First-principles data

BiSnPt2IrHf2ScSb in Imm2 | r²SCAN | B0: 139 GPa
Cu2BaGeSe4 in P3121 | r²SCAN+rVV10 | formation energy from the elements: -0.84 eV per atom
garnet-type Sc2Ca3Ge3O12 | r²SCAN | B0: 131 GPa
D019 Co3W in P63/mmc | r²SCAN, quasi-harmonic to first order | r2SCAN-calculated average linear thermal expansivity at room temperature: 8.7 ×10⁻⁶ K⁻¹ | linear thermal expansivity α averaged from 300 K to 1000 K using the r2SCAN meta-GGA: 9.3 ×10⁻⁶ K⁻¹ | r2SCAN Grüneisen parameter γ at room temperature: 1.90 | αV BT (300 K, r²SCAN): 6.36 MPa/K
Cs2Li2TiO4 (cesium lithium titanium oxide) in P-1, (010) surface | r²SCAN | ionisation energy: 3.88 eV
brownmillerite Sr2In2O5 in Ima2 | r²SCAN | formation energy from the elements: -2.36 eV per atom
Ca9Sn3N2 (calcium tin nitride) in P-3m1, (01-11) surface | r²SCAN | electron work function: 3.01 eV
MoRbSbO6 in Ima2, temperature: 300 | Boltzmann equation in r²SCAN | r2SCAN direction-averaged lattice thermal conductivity κL at room temperature: 1.95 W m-1 K-1 | lowest directional κL at room temperature (r2SCAN, phonon BTE): 1.70 W m-1 K-1 | lattice thermal conductivity anisotropy ratio κ_max/κ_min at room temperature (BTE, r2SCAN): 1.36 | average frequency-normalised phonon broadening at room temperature at the r2SCAN level: 2.8 % | ratio of coherence conductivity κc to total lattice thermal conductivity κL at room temperature (BTE with the r2SCAN functional): 22.00 %
InGa7N8 in Cm, (010) surface | r²SCAN | surface energy σ: 2.30 J/m²
Hg3Mo8Se16 in P-3m1 | r²SCAN+rVV10 with the gap of HSE06, with independent particles | largest principal refractive index at 1550 nm: 3.95
LaAg4Cd8 in I4/mcm | PBEsol | formation energy from the elements: -0.13 eV per atom
ScNb2MoC3H in R3m, spin-orbit: if heavy | r²SCAN | Allen-Dynes logarithmic average frequency ωln (r2SCAN, any SOC correction included): 32.4 meV | intrinsic London penetration depth from r²SCAN, with any correction for spin-orbit coupling: 85 nm | clean-limit coherence length (r2SCAN, with any SOC correction): 45 nm | r2SCAN Fermi-surface spread of the superconducting gap Δk, including any spin-orbit correction: 72 % | product λ⟨ω²⟩ of EPC constant and mean square phonon frequency in r2SCAN, with any SOC correction: 1553 meV²
Th3P4 in I-43d, temperature: 600, bands: hse06, carriers: electrons, doping: 19 | AMSET without the carriers' screening of phonons (r²SCAN's bands fitted to HSE06's, with spin-orbit coupling) | electron mobility at 600 K (AMSET): 108 cm²/(V s) | electron mobility μe at 600 K along the second-highest-mobility axis (AMSET): 108 cm²/(V s) | fraction of electron scattering due to polar phonons in the pure crystal at 600 K: 97 % | inverse electron lifetime due to polar phonons in the impurity-free crystal at 600 K: 47.9 per ps | μe (n = 10¹⁹ cm⁻³, 600 K, AMSET): 96 cm²/(V s) | electrical conductivity σ calculated with AMSET for 10¹⁹ cm⁻³ electron doping at 600 K: 155 S/cm
Li6CaBiSb2 (lithium calcium bismuth antimonide) in Immm, NM calculation | r²SCAN | theoretical density: 3.87 g/cc | cohesive energy Ec: 2.60 eV per atom | D(EF): 0.31 per eV per atom
Sr9Y2O12 in P-3m1 | DD-r²SCANH with spin-orbit coupling | bandgap difference (lowest direct − fundamental, DD-r2SCANH): 0.16 eV
Au2Zn3 in Fdd2 | r²SCAN+rVV10 | formation energy from the elements: -0.17 eV per atom